formula, symmetry, system, functional, remark, result
B8 MgTe, -, "Si_Te, 1 in 24", TM, -, total spin magnetic moment of the cell 1.993 Bohr magnetons; largest on-site spin moment 0.346 Bohr magnetons
HgK₂Cs₂Sb₂, "R3̄m, no. 166", "Tl_Hg, 1 in 4", r2SCAN+D3(BJ), -, total spin magnetic moment of the cell 0.926 Bohr magnetons; largest on-site spin moment 0.088 Bohr magnetons
Au₂SiO₃, "Cc, no. 9", -, M05, -, optical transition energy (median) 8.815 eV
IrLi₂Br₂Cl₄, "P1̄, no. 2", -, r2SCAN+D3(BJ), -, calculated electronic band gap 0.0 eV
RhRu, "P3̄m1, no. 164", "(101̄0) surface, 9.3 Å film", HSE06 hybrid DFT, -, E_vac − E_F 4.9 eV
Ga₃In₅P₄As₄, "R3m, no. 160", "Va_P[0] (site 1 of 4), 48-atom cell", HISS, doubtful, total spin magnetic moment of the cell 1 Bohr magnetons
Zr₃Y₄O₁₂, "P1̄, no. 2", "Ta_Zr (site 2 of 2), 1 in 6", HSE06 hybrid DFT, -, lattice parameter a 6.270 Å; lattice constant b 6.352 Å; unit cell dimension c 6.553 Å; mean distance between the dopant and its 6 nearest neighbours 2.079 Å; change in average atomic volume -0.406 %
Zn4SSePoTe, I-4, -, HSE06 hybrid DFT, -, electron band mass 0.12 m_e